Calculated properties

When Ni2Pd3Pt3 [Immm] is calculated with r2SCAN, the Ni 3d electron count per atom (filled states) is 8.6, the occupied Ni 3d band center relative to the Fermi level is -2.24 eV, the Pd 4d electron count per atom (filled states) is 9.3, the occupied Pd 4d band center relative to the Fermi level is -2.99 eV, the Pt 5d electron count per atom (filled states) is 9.0 and the occupied Pt 5d band center relative to the Fermi level is -3.17 eV.
When sodium yttrium oxide [C2/c] is calculated with r2SCAN, the Y 4d electron count per atom (filled states) is 1.3, the band center ε_4d − E_VBM of occupied Y states is -1.68 eV, the O 2p electron count per atom (filled states) is 5.1 and the band center ε_2p − E_VBM of occupied O states is -1.11 eV.
We ran r2SCAN on Ca3Al4Si2 [P-62m] and found that its Al 3p electron count per atom (filled states) is 2.4, its occupied Al 3p band center relative to the Fermi level is -3.40 eV, its Si 3p electron count per atom (filled states) is 3.6 and its occupied Si 3p band center relative to the Fermi level is -2.49 eV.
When Cu2ScAlO4 [P-3m1] is calculated with r2SCAN, the Cu 3d electron count per atom (filled states) is 9.6, the band center ε_3d − E_VBM of occupied Cu states is -1.45 eV, the Sc 3d electron count per atom (filled states) is 1.3, the band center ε_3d − E_VBM of occupied Sc states is -4.66 eV, the Al 3p electron count per atom (filled states) is 0.7 and the band center ε_3p − E_VBM of occupied Al states is -5.58 eV.
We ran r2SCAN on CaMn6As4 [P-6m2] and found that its Mn 3d electron count per atom (filled states) is 5.6, its occupied Mn 3d band center relative to the Fermi level is -3.28 eV, its As 4s electron count per atom (filled states) is 1.7, its occupied As 4s band center relative to the Fermi level is -11.85 eV, its As 4p electron count per atom (filled states) is 4.4 and its occupied As 4p band center relative to the Fermi level is -3.88 eV.
We ran r2SCAN on SmLuS3 [Cmcm] and found that its Sm 5d electron count per atom (filled states) is 1.8, its Lu 5d electron count per atom (filled states) is 1.9, its Lu 4f electron count per atom (filled states) is 14, its band center ε_4f − E_VBM of occupied Lu states is -4.15 eV, its S 3p electron count per atom (filled states) is 4.7 and its band center ε_3p − E_VBM of occupied S states is -2.40 eV.
We ran r2SCAN on Zr2Ta4In3C3 [C2/c] and found that its Zr 4d electron count per atom (filled states) is 3.0, its occupied Zr 4d band center relative to the Fermi level is -3.05 eV, its Ta 5d electron count per atom (filled states) is 3.9, its occupied Ta 5d band center relative to the Fermi level is -3.33 eV, its In 5s electron count per atom (filled states) is 1.1 and its occupied In 5s band center relative to the Fermi level is -6.13 eV.
We ran r2SCAN+rVV10 on RbTl3U2Se6 [C2/m] and found that its U 5f electron count per atom (filled states) is 2.9, its band center ε_5f − E_VBM of occupied U states is -0.83 eV, its Se 4p electron count per atom (filled states) is 4.5 and its band center ε_4p − E_VBM of occupied Se states is -2.49 eV.
When tetragonal sodium tetrahydridoborate [P4_2/nmc] is calculated with r2SCAN, the B 2p electron count per atom (filled states) is 2.9, the band center ε_2p − E_VBM of occupied B states is -1.14 eV, the H 1s electron count per atom (filled states) is 1.0 and the band center ε_1s − E_VBM of occupied H states is -2.38 eV.
When La6GaGe2 [Immm] is calculated with r2SCAN, the Ga 4p electron count per atom (filled states) is 2.2, the occupied Ga 4p band center relative to the Fermi level is -1.22 eV, the Ge 4s electron count per atom (filled states) is 1.3, the occupied Ge 4s band center relative to the Fermi level is -8.09 eV, the Ge 4p electron count per atom (filled states) is 2.8 and the occupied Ge 4p band center relative to the Fermi level is -2.06 eV.
We ran r2SCAN on BaSn(AsO4)2 [C2/m] and found that its Ba 5p electron count per atom (filled states) is 5.9, its band center ε_5p − E_VBM of occupied Ba states is -10.05 eV, its Sn 5s electron count per atom (filled states) is 0.6, its band center ε_5s − E_VBM of occupied Sn states is -7.21 eV, its Sn 5p electron count per atom (filled states) is 0.9 and its band center ε_5p − E_VBM of occupied Sn states is -4.70 eV.
We ran r2SCAN on ScPt3 [P6_3/mmc] and found that its Sc 3d electron count per atom (filled states) is 1.9, its occupied Sc 3d band center relative to the Fermi level is -2.92 eV, its Pt 5d electron count per atom (filled states) is 8.9 and its occupied Pt 5d band center relative to the Fermi level is -3.35 eV.